Calculated properties

[r²SCAN] Nb self-diffusion along the Σ5 (210)[001] symmetric tilt grain boundary in bcc Nb (remark: this method missed its lab check; may depend on the cell's width): migration barrier of the Nb self-interstitial (along [1-20]) = 1.73 eV
[r2SCAN on HSE06 geometries] alpha-aluminum(III) oxide (No. 167), Mg replacing Al adjacent to Ge replacing Al (Mg_Al–Ge_Al), charge -1, spin 1/2, about C3 symmetry, nucleus: O with 2 Al at 1.83 to 1.84 Å, 1 Ge at 2.02 Å and 1 Mg at 2.11 Å, 2.02 Å from the atom with the most spin, mean of 3 alike (remark: this charge is never the stable one; in a test radical the isotropic part was over 25% off the all-electron value): isotropic ¹⁷O hyperfine coupling a = -55.9 MHz, axial ¹⁷O hyperfine coupling b (A∥ = a + 2b) = -9.57 MHz
[DD-PBE0 on HSE06 geometries] hexagonal La2O3 (P-3m1), Hf on La's site next to Hf on La's site, charge +1, spin 1/2, about C1 symmetry, nucleus: La with 7 O at 2.38 to 3.04 Å, 3.48 Å from the atom with the most spin, mean of 2 alike (remark: this charge is never the stable one): net spin on the atom (in its Voronoi cell) = 0.107 electrons
[LC-ωPBE-D3(BJ)/SMD//B3LYP-D4] cleavage of the Si–O bond in the Al silicate model cluster Si(OH)3-OAl(OH)2(H2O) by aqueous H3PO4, microsolvated by 3 extra waters, 1 mol/L etchant, associative route (remark: this method missed its lab check; the change with temperature is unreliable; the metal has fewer neighbors than in many solids, so may react far more easily than its film; the metal may hold too few waters; forms with a further bridge, which can be much lower, were left out): log10 of the Eyring rate per bond in s⁻¹ (80 °C, 1 mol/L of etchant) = 3.2
[LAK on r2SCAN geometries] amorphous oxide of In and Ga in the atomic ratio 1:1, Ga atom (bonded to 4 O; 3.05 Å from the defect) at interstitial H (charge -1; as a hydroxyl; nearest metals Ga at 2.4 Å, In at 2.5 Å, In at 2.6 Å, Ga at 3.1 Å and In at 3.2 Å) (remark: such values missed their lab check; a learned potential made the glass; metals trap two of the electrons, and in HSE06 such forms are almost never as stable as charge +1; includes a lasting rearrangement of the glass): quadrupole coupling C_Q of ⁷¹Ga = 19.4 MHz
[binary-encounter-Bethe (BEB) theory on G0W0 levels//ωB97X-D3(BJ)] gaseous InMe(OiPr), name: isopropoxo(methyl)indium (remark: not checked against measurements): electron energy at the peak of the ionization cross section = 75 eV
[binary-encounter-Bethe (BEB) theory on Hartree-Fock orbitals with an ωB97M-V threshold] gaseous SnF4(CO), name: carbonyltetrafluorotin (remark: not checked against measurements): electron energy at the peak of the ionization cross section = 115 eV
[HSE06 ΔSCF on r2SCAN+rVV10 geometries] OH-terminated α-cristobalite SiO2(101) bearing 4.9 single Si–OH groups per square nanometer, Si atom (in a molecule with no bond to the surface; bonded to 3 O and C) of intact adsorbed SiMe(OMe)3, areal coverage of 0.61 per square nanometer (remark: not checked against measurements): core-level Si 2p3/2 binding-energy shift (relative to Si bonded to 3 O and C in gaseous SiMe(OMe)3) = 0.95 eV
[r2SCAN+rVV10//rev-vdW-DF2] decomposition of chemisorbed or physisorbed RuHCl(CO)3 to surface-bound RuCl(CO)3 and H on Al/Ru-terminated RuAl(110) (remark: the same calculation in rev-vdW-DF2 missed its lab check; the slab's lower magnetic state isn't used): activation barrier from the adsorbed reactant = 0.18 eV
[GGA-PBEsol] clean (111) surface of iridium, band of the Ir-O stretch of O bonded to Ir and Mo (mixed with the Mo-Cl stretch of Cl bonded to Ir and Mo; one mode per cell) at the reacting site after the step MoO2Cl2 → MoOCl2* + O*, supercell cross-section 1.0 nm² (remark: the product may have lower forms): mean length of the stretching bonds = 2.129 Å
[HSE] rhombohedral perovskite lanthanum aluminium oxide, interstitial H atom adjacent to Mg replacing Al (H_i–Mg_Al), most stable configuration of each charge state (remark: rough, as the host's stress is far from linear; the supercell may bias an open shell's anisotropy; not checked against measurements): slope of the formation energy with tensile biaxial strain in the (001) plane (charge +1, Fermi level at the valence band top) = -292 meV/%, slope of the formation energy with tensile strain under uniaxial stress along [100] (charge +1, Fermi level at the valence band top, minimum over orientations) = -87 meV/%, slope of the formation energy with tensile strain under uniaxial stress along [100] (charge +1, Fermi level at the valence band top, maximum over orientations) = -30 meV/%
[DD-RSH-CAM] ordered Ga0.25Al0.75P (No. 215), Pt replacing Ga (Pt_Ga), ordered alloy (remark: a charge may not be stable): highest stable charge = 2 e